Simulation summary

Task: estimate the r²SCAN result for Y2Co14Ga3 (R3m, No. 160).
Answer: formation energy per atom -0.16 eV atom⁻¹

Q: What does r²SCAN give for Mn3Rh4Zn (Pmmm, No. 47)?
A: The formation energy per atom is -0.44 eV atom⁻¹.

Task: estimate the r²SCAN+rVV10 result for KSr3Br7 (C2/m).
Answer: formation energy per atom -2.29 eV atom⁻¹

Q: What does r²SCAN give for Pb2B5O9I (Pnn2, No. 34)?
A: The formation energy per atom is -2.25 eV atom⁻¹.